1. monolayer boron phosphide on a polar monolayer of α-In2Se3-type Ga2S3, 2×2 on √3×√3 cells, rotated by 30°, the polar layer strained to fit, the polar layer's dipole away from boron phosphide, which lies on its sixfold side: HSE06 on r²SCAN+rVV10 geometries (remark: not checked against measurements) valence band offset (boron phosphide's edge minus the polar layer's) 2.047 eV, valence band edge of boron phosphide relative to the vacuum below the polar layer -4.051 eV
2. ZrS2 monolayer on a polar CuInP2Se6 monolayer, √3×√3 on 1×1 cells, rotated by 30°, the polar layer strained to fit, the polar layer's dipole away from ZrS2, which lies on its side without the Cu: rev-vdW-DF2 (remark: not checked against measurements) valence band offset (ZrS2's edge minus the polar layer's) -0.724 eV, valence band edge of ZrS2 relative to the vacuum below the polar layer -6.157 eV, conduction band offset (ZrS2's edge minus the polar layer's) -0.586 eV, conduction band edge of ZrS2 relative to the vacuum below the polar layer -5.037 eV